formula; system; functional; remark; result
cyclo-C(CHO)CHCHCHCH_ads at the Ir(100) surface; -; rev-vdW-DF2; -; "q_Bader(ads) -0.47 e; ΔΦ_ads at an area of 1.19 nm² per adsorbate -0.86 eV; harmonic ν_max of the adsorbate 3122 cm⁻¹"
OH adsorbate on Rh(211) with an existing adlayer of 1.7 C5H4Me per nm²; simulation cell of 1.78 nm² in the surface plane; rev-vdW-DF2; the layer has a lower arrangement that the search missed; "q_Bader(ads) -0.46 e; ΔWF on adsorption 0.02 eV; harmonic ν_max of the adsorbate 3581 cm⁻¹"
CF2 on bare alpha-Al2O3(1-102); associative (non-dissociative) adsorption at 0.82 nm⁻²; r²SCAN+rVV10; "at best metastable, as a reacted form is lower in r2SCAN+rVV10; a bond of the surface opens"; "total Bader charge summed over the adsorbate atoms, net of nuclear charge -0.27 e; VL shift upon adsorption 0.74 eV"
(CH3)2NNH2 adsorbed on Mo(110) precovered with 3.6 PF3 per nm²; 1.12 nm² cell; rev-vdW-DF2; -; "q_Bader(ads) 0.18 e; ΔWF on adsorption -0.75 eV; harmonic ν_max of the adsorbate 3341 cm⁻¹"
PtCl2(CO)2 adsorbed on Si-terminated PtSi(011) (axes b < a < c) precovered with 3.8 N(CH3)2 per nm²; 1.58 nm² cell; rev-vdW-DF2; "an adsorbed state may be short-lived; it may split as it lands"; "q_Bader(ads) -1.40 e; ΔWF on adsorption 0.98 eV; harmonic ν_max of the adsorbate 2046 cm⁻¹"
HCHO on Si-terminated NiSi2(111) with 15.6 preadsorbed Si atoms per nm²; simulation cell of 1.15 nm² in the surface plane; rev-vdW-DF2; "the surface itself rearranges; the layer rearranges into a lower form than its reference"; "q_Bader(ads) -1.36 e; ΔWF on adsorption -0.21 eV; harmonic ν_max of the adsorbate 2982 cm⁻¹"
Ni(dmap) adsorbed on Al/Ni-terminated NiAl(110) precovered with 5.3 Al(CH3) per nm²; 0.94 nm² cell, dmap: 1-dimethylamino-2-propoxide; rev-vdW-DF2; -; "q_Bader(ads) -1.08 e; ΔWF on adsorption -0.68 eV; harmonic ν_max of the adsorbate 3082 cm⁻¹"